Computed values

Compound  Case  Functional  Remark  Reaction energy of the ligand's uptake [eV]
fluorinated α-Al2O3 (0001) surface with an F coverage of 10.2 nm⁻²  reaction Al(OCH3)* + F* + CH3OH(g) → Al(OCH3)2* + HF(g) at a top Al atom (originally bonded to 3 F and 3 O), 1.37 nm² cell of a rebuilt version of the surface  HSE06-D3(BJ)//r²SCAN+rVV10  not checked against measurements; the starting site has a lower form; the surface has many rebuilt forms, and lower ones may exist  -0.21
AlN(0001), with three F for every four top Al atoms  reaction AlCl2* + F* + SiCl4(g) → AlCl3* + SiFCl3(g) at a top Al atom (originally bonded to 3 N and 3 F), in-plane supercell area: 1.33 nm2  RPBE//r²SCAN+rVV10  not checked against measurements; the polar slab has an unscreened field  -0.29
a-HfO2 with 6.7 F/nm²  reaction Hf(hfac)* + F* + Hhfac(g) → Hf(hfac)2* + HF(g) at a top Hf atom (originally bonded to 5 F and 1 O), in-plane supercell area: 1.19 nm2  RPBE//r²SCAN+rVV10  not checked against measurements; a state may be metastable; crowded by its periodic images; one patch of a glass that a learned potential made; the surface is metastable, as it has a lower form  0.88
ZnF2(110) with an extra ZnF2 formula unit  reaction ZnCl* + F* + HCl(g) → ZnCl2* + HF(g) at the added Zn atom (originally bonded to 5 F), in-plane supercell area: 1.65 nm2  RPBE//r²SCAN+rVV10  not checked against measurements  -0.22
CuI (110) surface  reaction Cu* + CO(g) → Cu(CO)* at a top Cu atom (originally bonded to 3 I), in-plane supercell area: 1.52 nm2  r²SCAN+rVV10  not checked against measurements  -0.98
α-AlF3(01-12) at its fivefold site  reaction AlBr2* + F* + HBr(g) → AlBr3* + HF(g) at a top Al atom (originally bonded to 5 F), 1.92 nm² cell  RPBE//r²SCAN+rVV10  not checked against measurements; a state may be metastable  0.71
amorphous-phase HfF4  reaction Hf* + F* + C2H6(g) → Hf(C2H5)* + HF(g) at a top Hf atom (originally bonded to 6 F), in-plane supercell area: 1.39 nm2  RPBE//r²SCAN+rVV10  not checked against measurements; one site of one small amorphous model  2.36
β-ZrF4(100) slab  reaction ZrI3* + F* + SiI4(g) → ZrI4* + SiFI3(g) at a top Zr atom (originally bonded to 6 F), in-plane supercell area: 1.54 nm2  rev-vdW-DF2//r²SCAN+rVV10  not checked against measurements  0.25
MgF2(110)  reaction Mg* + F* + HI(g) → MgI* + HF(g) at a top Mg atom (originally bonded to 5 F), 1.58 nm² cell  r²SCAN+rVV10  not checked against measurements  0.55
amorphous-phase GaF3  reaction Ga(acac)* + F* + Hacac(g) → Ga(acac)2* + HF(g) at a top Ga atom (originally bonded to 5 F), in-plane supercell area: 1.39 nm2  HSE06-D3(BJ)//r²SCAN+rVV10  not checked against measurements; a state may be metastable; one site of one small amorphous model  -0.16
anatase TiO2(101) fluorinated to 10.3 F per nm²  reaction Ti(acac)3* + F* + Sn(acac)2(g) → Ti(acac)4* + SnF(acac)(g) at a top Ti atom (originally bonded to 4 O and 2 F), in-plane supercell area: 1.16 nm2  HSE06-D3(BJ)//r²SCAN+rVV10  not checked against measurements; a state may be metastable; crowded by its periodic images  0.43
fluorinated β-Ga2O3(010), with 11.6 F per nm²  reaction Ga(dmae)* + F* + Hdmae(g) → Ga(dmae)2* + HF(g) (dmae = 2-dimethylaminoethoxide) at a top Ga atom (originally bonded to 3 F and 2 O), 1.37 nm² cell  HSE06-D3(BJ)//r²SCAN+rVV10  not checked against measurements; a state may be metastable; the surface is metastable, as it has a lower form  -0.67
LaF3 (0001) surface  reaction La(C2H5)2* + F* + C2H6(g) → La(C2H5)3* + HF(g) at a top La atom (originally bonded to 9 F), in-plane supercell area: 1.33 nm2  r²SCAN+rVV10  not checked against measurements; a state may be metastable  4.48
adsorbate-free MgO(100)  reaction Mg* + iPrOH(g) → Mg(OiPr)* + H* (on O) at a top Mg atom (originally bonded to 5 O), in-plane supercell area: 1.41 nm2  r²SCAN+rVV10  not checked against measurements; a state may be metastable  0.33
hexacoordinate site on the (100) face of ScF3  reaction Sc(acac)* + F* + Hacac(g) → Sc(acac)2* + HF(g) at a top Sc atom (originally bonded to 6 F), in-plane supercell area: 1.62 nm2  ωB97M-V//r²SCAN+rVV10  not checked against measurements; a state may be metastable; crowded by its periodic images  -0.01
β-ZrF4(100)  reaction Zr* + F* + HCl(g) → ZrCl* + HF(g) at a top Zr atom (originally bonded to 6 F), 1.54 nm² cell  HSE06-D3(BJ)//r²SCAN+rVV10  not checked against measurements  0.18